With LDA (VWN), we obtain for intermetallic Zn$_{4}$NiAu [No. 123] (on the lattice of Pt4NiAu) an electronic DOS in a window of about ±0.2 eV centered on the Fermi energy of 0.374 states/eV per atom.

With DFT (PBEsol), we obtain for TiAg [Pmma] (-2.4% biaxial strain in the (010) plane) an electronic DOS in a window of about ±0.2 eV centered on the Fermi energy of 0.995 states/eV per atom, a mean Fermi speed of 2.862 10⁵ m/s, a degree of spin polarisation around E$_{F}$ of 9.63 %, a maximum local spin moment of 0.808 μB and a mean in-plane stress σ$_{∥}$ (positive = tensile) of -1.814 GPa.

With hybrid DFT (HSE06), we obtain for scandium germanide (Sc$_{2}$Ge) [No. 129] (on the lattice of Ti2Ge) an electronic DOS in a window of about ±0.2 eV centered on the Fermi energy of 0.310 states/eV per atom.

Calculations on intermetallic CrNi$_{2}$ [No. 71] (on the lattice of MoNi2) with DFT (PBEsol) yield an electronic DOS in a window of about ±0.2 eV centered on the Fermi energy of 1.075 states/eV per atom and a mean Fermi speed of 2.494 10⁵ m/s.

With r2SCAN+rVV10, we obtain for rubidium silver fluoride (Rb$_{2}$AgF$_{5}$) [No. 123] an electronic DOS in a window of about ±0.2 eV centered on the Fermi energy of 0.631 states/eV per atom.

With hybrid DFT (HSE06), we obtain for ordered Zr$_{0.25}$Ti$_{0.75}$Si [No. 8] (-1% uniaxial strain along [100]) an electronic DOS in a window of about ±0.2 eV centered on the Fermi energy of 0.243 states/eV per atom, an E$_{strained}$ − E$_{unstrained}$ of 0.934 meV per atom and a uniaxial stress (tension positive) of -1.797 GPa.

With r2SCAN+D4+SOC, we obtain for In$_{2}$Ga$_{2}$AsBi$_{3}$ [No. 25] an electronic DOS in a window of about ±0.2 eV centered on the Fermi energy of 0.104 states/eV per atom.

With DFT (LDA), we obtain for AlBNP [No. 25] (+2.4% uniaxial strain along [001], other dimensions held) an electronic DOS in a window of about ±0.2 eV centered on the Fermi energy of 0.181 states/eV per atom, a mean Fermi speed of 8.116 10⁵ m/s, an E$_{strained}$ − E$_{unstrained}$ of 5.396 meV per atom and a uniaxial stress (tension positive) of 6.426 GPa.

Calculations on intermetallic NbCoGa$_{2}$ [No. 123] (-1% uniaxial strain along [100]) with HSE12s yield an electronic DOS in a window of about ±0.2 eV centered on the Fermi energy of 0.388 states/eV per atom, a degree of spin polarisation around E$_{F}$ of -34.43 % and a maximum local spin moment of 1.908 μB.

With r2SCAN+rVV10, we obtain for intermetallic NiCu$_{5}$ [No. 10] an electronic DOS in a window of about ±0.2 eV centered on the Fermi energy of 0.410 states/eV per atom.

Calculations on CaCdSe2 [P4/mmm] (on the lattice of CaMgSe2) with vdW-DF-cx yield an electronic DOS in a window of about ±0.2 eV centered on the Fermi energy of 0.143 states/eV per atom.

With hybrid DFT (HSE06), we obtain for AlB2-type MgB2 [P6/mmm] (-1.5% uniaxial strain along [11-20]) (remark: doubtful: the cell isn't fully relaxed) an electronic DOS in a window of about ±0.2 eV centered on the Fermi energy of 0.183 states/eV per atom, a mean Fermi speed of 9.564 10⁵ m/s, an E$_{strained}$ − E$_{unstrained}$ of 1.849 meV per atom and a uniaxial stress (tension positive) of -5.692 GPa.